formula & symmetry & case & theory & remark & result \\
\hline
CoRu$_4$ & - & (0001)-cut slab, roughly 11 Å in thickness, corresponding to a {111} face of the cubic parent & DFT (LDA) & - & density of states within about 0.2 eV of the Fermi level 1.408 states/eV per atom; spin polarisation near the Fermi level -1.39 %; largest spin moment on one atom 0.775 μB \\
AgCu4Al2 & I4/mmm & (100) surface, 4.5 Å film & hybrid DFT (HSE06) & doubtful & density of states within about 0.2 eV of the Fermi level 0.198 states/eV per atom \\
In$_3$MgSr(100) surface & I$\bar{4}$m2, no. 119 & film 4.7 angstroms in thickness & DFT (PBEsol) & doubtful & density of states within about 0.2 eV of the Fermi level 0.415 states/eV per atom \\
WTi$_2$Si$_2$(101) surface & P4/mbm, no. 127 & film 10.6 angstroms in thickness & DFT (r2SCAN) & - & density of states within about 0.2 eV of the Fermi level 0.493 states/eV per atom \\
AlCr(110) surface & P4/nmm, no. 129 & film 12.6 angstroms in thickness & DFT (PBEsol) & - & density of states within about 0.2 eV of the Fermi level 0.697 states/eV per atom \\
C54 TiGe2 & Fddd & (001) surface, 4.4 Å film & DFT (PBEsol) & - & density of states within about 0.2 eV of the Fermi level 0.750 states/eV per atom \\
MoTi$_2$Ge$_2$Si$_4$ & - & (001)-cut slab, thickness ≈ 13 Å, indices referred to the ordered cell, Ni substituted for the outermost Si & HSEsol & - & density of states within about 0.2 eV of the Fermi level 0.567 states/eV per atom \\
Ga$_2$Zn$_2$MgBa(11$\bar{2}$0) surface & P$\bar{3}$m1, no. 164 & film 6.6 angstroms in thickness & DFT (r2SCAN) & - & density of states within about 0.2 eV of the Fermi level 0.327 states/eV per atom \\